2H-AlN, hafnium replacing aluminum neighboring zinc replacing aluminum, charge -1, spin 1/2, about Cs symmetry, nucleus: N with 3 Al at 1.87 to 1.89 Å and 1 Hf at 2.13 Å, 2.13 Å from the atom with the most spin / DD-PBE0 on HSE06 geometries (remark: rough, as it's sensitive to the k-mesh) / isotropic ¹⁴N hyperfine coupling a 5.89 MHz / axial ¹⁴N hyperfine coupling b (A∥ = a + 2b) 1.30 MHz
wurtzite GaN (P63mc), Os on Ga's site, charge +3, spin 1, about C3v symmetry, nucleus: N with 1 Os at 1.86 Å and 3 Ga at 2.07 to 2.09 Å, 1.86 Å from the atom with the most spin, mean of 3 alike / r²SCAN on HSE06 geometries (remark: in a test radical the isotropic part was over 25% off the all-electron value) / isotropic ¹⁴N hyperfine coupling a 3.43 MHz / axial ¹⁴N hyperfine coupling b (A∥ = a + 2b) -1.89 MHz
zinc-blende BN, sulfur replacing nitrogen neighboring an interstitial hydrogen atom, charge +1, spin 1/2, about Cs symmetry, nucleus: N with 4 B at 1.52 to 1.58 Å, 3.92 Å from the atom with the most spin / r²SCAN on HSE06 geometries (remark: this charge is never the stable one; in a test radical the isotropic part was over 25% off the all-electron value) / isotropic ¹⁴N hyperfine coupling a 9.01 MHz / axial ¹⁴N hyperfine coupling b (A∥ = a + 2b) 0.72 MHz